Simulation summary

GFN1-xTB (tight binding) predicts that ordered In0.5Ga0.5P0.75Sb0.25 [P3m1] has a volume of 25.5 Å³ per atom. rev-vdW-DF2 gives YGe2SbTe5 [P3m1] (ε_[0001] = +2.4%, uniaxial) a volume of 30.7 Å³ per atom. DFT (PBE) gives LiBiO3 [R-3c] a volume of 12.5 Å³ per atom. LAK gives Nb2CN [P-3m1] (+2% (0001) biaxial strain) a volume of 11.5 Å³ per atom.